## Cs₃P₂Cl₉ [P-3m1], neutral vacancy on the phosphorus sublattice, calculated in a cell of 28 atoms
DFT-LDA results
largest spin moment on one atom: 0.136 μB

## chromium(III) fluoride [R-3c]
hybrid DFT (HSE06) results
largest spin moment on one atom: 2.434 μB
experiment: ordered moment 3 μB (for Cr, 4.2 K)

## CsRbPdCl6 [F-43m], neutral Cu interstitial, 36-atom cell
B3LYP results
largest spin moment on one atom: 0.556 μB

## PtMnSe₂S₂, 2D form
WC results
largest spin moment on one atom: 2.975 μB

## 2H-aluminum nitride, substitutional magnesium impurity at the aluminum site, (0001)-oriented, in-plane biaxial strain of -0.5%, 1 of 18 sites doped
DFT (PBEsol) results
largest spin moment on one atom: 0.122 μB

## WMoP₂O₁₀ [P4mm]
DFT (PBEsol) results
largest spin moment on one atom: 0.958 μB
energy of mixing from MoPO5 and WPO5 in the P4/n structure: -7.014 meV/atom

## chromium thiophosphate, 2D form
DFT (PBE) results
largest spin moment on one atom: 2.671 μB

## rhenium chromium molybdenum oxide (Re₂CrMoO₁₂), 2D form
AM05 results
remark: doubtful: differences from other cells or methods may come from unequal k-meshes, smearings or other settings
largest spin moment on one atom: 0.408 μB